Calculated properties

tetragonal ZrBaN₂ in P4/nmm, no. 129
functional: DFT (r2SCAN)
ρ_calc: 5.83 g/cm3
ΔE vs. competing phases: -136 meV/atom
E_coh per atom: 5.85 eV per atom

hexagonal ordered W₀.₅Mo₀.₅Se₂ in P6̄m2, no. 187
functional: r2SCAN+rVV10
ρ_calc: 7.97 g/cm3
ΔE vs. competing phases: 3 meV/atom
E_coh per atom: 4.88 eV per atom

PKU-5 (Al4B6O15)
functional: DFT (r2SCAN)
ρ_calc: 2.80 g/cm3
ΔE vs. competing phases: -6 meV/atom
E_coh per atom: 6.65 eV per atom

triclinic Hf₄Cr₃Au₂Si₃O₂₄ in P1, no. 1
functional: DFT (r2SCAN)
ρ_calc: 5.15 g/cm3
E_coh per atom: 6.01 eV per atom

Sc2ZrTe3 in R-3m
functional: r2SCAN+rVV10
ρ_calc: 6.32 g/cm3
ΔE vs. competing phases: 90 meV/atom
E_coh per atom: 4.82 eV per atom
DOS at the Fermi level: 0.53 per eV per atom

PbY2Mn3Te14 in P4mm
functional: r2SCAN+rVV10
ρ_calc: 6.20 g/cm3
ΔE vs. competing phases: 108 meV/atom
E_coh per atom: 3.42 eV per atom
DOS at the Fermi level: 0.39 per eV per atom

cubic CdYLa₆ in Fm3̄m, no. 225
functional: DFT (PBEsol)
ρ_calc: 6.78 g/cm3
ΔE vs. competing phases: 29 meV/atom
DOS at the Fermi level: 1.16 per eV per atom

cubic NbInO₃ in Pm3̄m, no. 221
functional: DFT (r2SCAN)
ρ_calc: 6.44 g/cm3
E_coh per atom: 5.62 eV per atom
DOS at the Fermi level: 0.29 per eV per atom

orthorhombic Li₂BC₅ in Cmcm, no. 63
functional: DFT (r2SCAN)
ρ_calc: 2.28 g/cm3
ΔE vs. competing phases: 36 meV/atom
E_coh per atom: 6.08 eV per atom
DOS at the Fermi level: 0.12 per eV per atom

MnAl2GeO6 in R3
functional: r2SCAN+U
ρ_calc: 4.95 g/cm3

orthorhombic Bi₃Ca₂Ba in Cmmm, no. 65
functional: rev-vdW-DF2
ρ_calc: 4.81 g/cm3
ΔE vs. competing phases: 461 meV/atom
DOS at the Fermi level: 0.52 per eV per atom

Li2LaAlS4 in I-42m
functional: DFT (r2SCAN)
ρ_calc: 3.20 g/cm3
ΔE vs. competing phases: 26 meV/atom
E_coh per atom: 4.60 eV per atom

tetragonal SrTe₃O₈ in P4₂/m, no. 84
functional: DFT (r2SCAN)
ρ_calc: 6.24 g/cm3
ΔE vs. competing phases: -24 meV/atom
E_coh per atom: 4.15 eV per atom

tetragonal Cu₂SiO₄ in I4₁/amd, no. 141
functional: r2SCAN+U
ρ_calc: 5.07 g/cm3
ΔE vs. competing phases: 52 meV/atom

cubic InCaSe₂ in Fd3̄m, no. 227
functional: r2SCAN+rVV10
ρ_calc: 5.02 g/cm3
ΔE vs. competing phases: 197 meV/atom
E_coh per atom: 3.86 eV per atom
DOS at the Fermi level: 0.58 per eV per atom

rhombohedral LiRbSi₂Te₃ in R3c, no. 161
functional: DFT (r2SCAN)
ρ_calc: 3.73 g/cm3
ΔE vs. competing phases: 273 meV/atom
E_coh per atom: 3.01 eV per atom